{"compound": "α-Zn3(PO4)2", "space_group": "C2/c", "method": "r2SCAN", "highest phonon frequency [cm-1]": 1185, "highest longitudinal phonon frequency at gamma [cm-1]": 1185, "mean phonon frequency [cm-1]": 461, "Debye temperature of the mean phonon frequency [K]": 884, "widest phonon gap [cm-1]": 259, "zero point energy [meV/atom]": 85.7}
{"compound": "Cr23C6-type Co20Al3B6", "system": "at 600 K", "method": "r2SCAN", "remark": "metallic, and in good metals electrons carry most of the heat; by PBEsol, their part is 11 W/(m K) at 300 K; the lattice part leaves out scattering by electrons, so may be too high", "lattice thermal conductivity [W/(m K)]": 4.4, "isotopically pure lattice thermal conductivity [W/(m K)]": 4.4, "lattice thermal conductivity in 100 nm grains [W/(m K)]": 3.5, "lattice thermal diffusivity [mm²/s]": 1.1, "isochoric heat capacity [MJ/(m³ K)]": 4.07, "heat capacity weighted anharmonic linewidth percent of frequency": 2.2}
{"compound": "Li3MnO4", "space_group": "Pmn21", "method": "r2SCAN+U and HSE06", "strongest infrared line [cm-1]": 388, "strongest infrared line's intensity [km/mol]": 734, "total infrared intensity [km/mol]": 4493, "highest polar longitudinal frequency [cm-1]": 893}
{"compound": "SrZrO3", "space_group": "Imma", "system": "conduction-band electrons", "method": "HSE06+SOC", "Seebeck coefficient at 300 K (doping 1e+18 per cm³) [μV/K]": -466, "Seebeck coefficient at 300 K (doping 1e+19 per cm³) [μV/K]": -272, "Seebeck coefficient at 300 K (doping 1e+20 per cm³) [μV/K]": -106, "Seebeck coefficient at 300 K (doping 1e+21 per cm³) [μV/K]": -48}
{"compound": "CaNi3(CO3)4", "space_group": "R32", "method": "r2SCAN+U and HSE06", "electronic permittivity": 3.09, "ionic permittivity": 5.69, "refractive index": 1.76, "birefringence": 0.209, "reflectance below the gap": 0.076, "electronic polarisability [Å³ per formula unit]": 19.6}
{"compound": "Ti5O9", "space_group": "P1", "method": "r2SCAN+U and HSE06", "strongest infrared line [cm-1]": 290, "strongest infrared line's intensity [km/mol]": 2018, "total infrared intensity [km/mol]": 23747, "highest polar longitudinal frequency [cm-1]": 815}
{"compound": "SnB5O7F3", "space_group": "Cmc21", "method": "r2SCAN", "refractive indices for light polarised (along a)": 1.712, "refractive indices for light polarised (along b)": 1.571, "refractive indices for light polarised (along c)": 1.686}
{"compound": "Zr2TeS3", "space_group": "C2/m", "system": "at 600 K", "method": "r2SCAN+rVV10", "cubic forces at classical thermal displacements percent of harmonic": 25, "four phonon percent of heat carrying phonons scattering": 12, "tunnelling percent of conductivity": 8}
{"compound": "CaAgF4", "space_group": "I4/mcm", "method": "r2SCAN", "highest phonon frequency [cm-1]": 488, "highest longitudinal phonon frequency at gamma [cm-1]": 480, "mean phonon frequency [cm-1]": 241, "Debye temperature of the mean phonon frequency [K]": 462, "widest phonon gap [cm-1]": 0, "zero point energy [meV/atom]": 44.8}
{"compound": "L21 CeCu2In", "method": "r2SCAN", "rms displacement along one axis at 298 K (Ce) [Å]": 0.087, "rms displacement along one axis at 298 K (Cu) [Å]": 0.135, "rms displacement along one axis at 298 K (In) [Å]": 0.088}
{"compound": "Au2(SeO3)2(SeO4)", "space_group": "Cmc21", "method": "r2SCAN+rVV10 and r2SCAN", "largest longitudinal e [C/m²]": 0.36, "largest longitudinal d [pC/N]": 16.2, "largest shear d [pC/N]": 37.3, "size of hydrostatic d [pC/N]": 7.2, "largest longitudinal g [mV m/N]": 268, "largest thickness coupling k2 [%]": 6.8}
{"compound": "EuAl2Se4", "space_group": "Cccm", "method": "r2SCAN+rVV10", "volume [Å³/atom]": 25.9}